barium chloride phosphate (Ba5(PO4)3Cl) (No. 176) by r2SCAN meta-GGA => Bader partial charge averaged over Ba sites 1.66 e, Bader partial charge averaged over P sites 3.85 e, Bader partial charge averaged over O sites -1.59 e, Bader partial charge averaged over Cl sites -0.81 e
CuInZrSe3 (No. 11) by r2SCAN meta-GGA => Bader partial charge averaged over Cu sites 0.32 e, Bader partial charge averaged over In sites 0.71 e, Bader partial charge averaged over Zr sites 1.99 e, Bader partial charge averaged over Se sites -1.01 e
Ba2Sm2Fe4O11 (Cmmm) by r²SCAN+U => Bader partial charge averaged over Ba sites 1.56 e, Bader partial charge averaged over Sm sites 2.22 e, Bader partial charge averaged over Fe sites 1.84 e, Bader partial charge averaged over O sites -1.36 e
La2Fe2I (No. 194) by r²SCAN+rVV10 => Bader partial charge averaged over La sites 1.29 e, Bader partial charge averaged over Fe sites -0.89 e, Bader partial charge averaged over I sites -0.81 e
LaNi2Ga2 (No. 139) by r2SCAN meta-GGA => Bader partial charge averaged over La sites 1.51 e, Bader partial charge averaged over Ni sites -0.71 e, Bader partial charge averaged over Ga sites -0.05 e
Rb2Li2TiS4 (P42/mcm) by r²SCAN+rVV10 => Bader partial charge averaged over Rb sites 0.83 e, Bader partial charge averaged over Li sites 0.88 e, Bader partial charge averaged over Ti sites 1.75 e, Bader partial charge averaged over S sites -1.29 e
MgZnTe2 (No. 62) by r²SCAN+rVV10 => Bader partial charge averaged over Mg sites 1.60 e, Bader partial charge averaged over Zn sites 0.65 e, Bader partial charge averaged over Te sites -1.12 e
Pt6Ga8Ge (R-3) by r2SCAN meta-GGA => Bader partial charge averaged over Pt sites -1.08 e, Bader partial charge averaged over Ga sites 0.74 e, Bader partial charge averaged over Ge sites 0.56 e
Mg5MnRh6 (No. 65) by r2SCAN meta-GGA => Bader partial charge averaged over Mg sites 1.59 e, Bader partial charge averaged over Mn sites 0.76 e, Bader partial charge averaged over Rh sites -1.45 e
BaSr2ThSe7 (Imm2) by r²SCAN+rVV10 => Bader partial charge averaged over Ba sites 1.40 e, Bader partial charge averaged over Sr sites 1.54 e, Bader partial charge averaged over Th sites 2.23 e, Bader partial charge averaged over Se sites -0.96 e
V6WRh (No. 65) by r2SCAN meta-GGA => Bader partial charge averaged over V sites 0.48 e, Bader partial charge averaged over W sites -1.13 e, Bader partial charge averaged over Rh sites -1.73 e
NiCoTe2 (No. 72) by r²SCAN+rVV10 => Bader partial charge averaged over Ni sites 0.05 e, Bader partial charge averaged over Co sites 0.24 e, Bader partial charge averaged over Te sites -0.15 e
Hf2ZrS (No. 63) by r2SCAN meta-GGA => Bader partial charge averaged over Hf sites 0.39 e, Bader partial charge averaged over Zr sites 0.91 e, Bader partial charge averaged over S sites -1.70 e
KMg(NH)(NH2) (No. 62) by r2SCAN meta-GGA => Bader partial charge averaged over K sites 0.81 e, Bader partial charge averaged over Mg sites 1.69 e, Bader partial charge averaged over N sites -1.67 e, Bader partial charge averaged over H sites 0.28 e
TaPt6Cu5 (No. 65) by r2SCAN meta-GGA => Bader partial charge averaged over Ta sites 1.85 e, Bader partial charge averaged over Pt sites -0.59 e, Bader partial charge averaged over Cu sites 0.34 e
Ca9Al4 (No. 87) by r2SCAN meta-GGA => Bader partial charge averaged over Ca sites 1.21 e, Bader partial charge averaged over Al sites -2.63 e